DFT results

When tokyoite (Ba2HMnO9V2) is calculated with r²SCAN+U, the opposite-spin valence band edge below the VBM is 1.03 eV and the CBM offset between the two spin channels is 1.52 eV.
We ran r²SCAN+rVV10 on CaS16Ti8 in P-3m1 and found that its unscreened Drude ħω_p is 2.08 eV, its minimum unscreened plasma energy over polarizations is 0.16 eV, its energy of the lowest-lying plasmon is 0.66 eV, its width of the transparent region above the plasmon frequency is 0.11 eV, its αs (opaque sample) is 66 % and its VLT (10 nm film) is 42 %.
We ran r²SCAN shifted to the HSE06 gap on LiTlUS3 in Cmcm and found that its refractive index na at 589 nm is 2.63, its n (E ∥ b, λ = 589 nm) is 2.37 and its refractive index along the c axis at 589 nm is 2.50.
We ran r2SCAN on silver indium sulfide in R3m and found that its ratio of bulk modulus to shear modulus is 3.91, its P-wave velocity VP is 4.14 km s⁻¹, its vt is 1.81 km s⁻¹, its average elastic wave velocity vm is 2.04 km s⁻¹, its Debye temperature θD is 217 K and its κph,min is 0.55 W/m·K. Experimentally, AgInS2 (chalcopyrite, I-42d) has a Debye temperature of 201 K.